Calculated properties

| Compound | Symmetry | Method | Remark | Speed of sound (shear waves, polycrystal) [km s⁻¹] | Debye temperature derived from elastic moduli [K] |
|---|---|---|---|---|---|
| CoPt8 | I4/mmm | GGA-PBEsol | - | 2.148 | 293.9 |
| SrPdIn3Ga | Cm, #8 | PET-OMat-S (machine-learned potential) | - | 1.793 | 206.1 |
| RbCdSbBr2Cl4 | C2, #5 | PET-OMat-S (machine-learned potential) | - | 1.187 | 120.0 |
| BeCu3Se2Te2 | C2, #5 | PET-MAD-S 1.6 (machine-learned potential) | - | 1.632 | 196.7 |
| Zn3S2Te | Imm2, #44 | GGA-PBEsol | - | 2.487 | 296.1 |
| Mn2Ni2PdCu | I4/mmm | MACE-MPA-0 (machine-learned potential) | - | 2.220 | 316.2 |
| Cs2PbSn2Te4 | C2/m, #12 | GGA-PBEsol | - | 1.325 | 130.1 |
| Sr4Au4BiSb | P4/m, #83 | PET-MAD-S 1.6 (machine-learned potential) | - | 1.353 | 148.5 |
| Ca2MgZnN | P4/mmm | HSE | - | 3.501 | 420.4 |
| Pd2NiSiGe3 | Cm, #8 | MACE-MPA-0 (machine-learned potential) | - | 1.993 | 264.4 |
| Ni7PtSn8 | P-3m1 | PET-OMat-S (machine-learned potential) | - | 1.989 | 254.7 |
| Zr8C2SO | C2/m | SevenNet-l3i5 (machine-learned potential) | - | 2.806 | 358.3 |
| TiMn2Ga5 | I4/mmm | GGA-PBEsol | - | 3.228 | 443.7 |
| MnBe3Se4 | P-43m, #215 | r²SCAN | not the ground state | 2.973 | 368.1 |
| RaRhF6 | R-3m, #166 | GGA-PBEsol | - | 1.821 | 246.1 |
| Ba3SrO3 | R3m, #160 | GGA-PBEsol | - | 1.587 | 172.5 |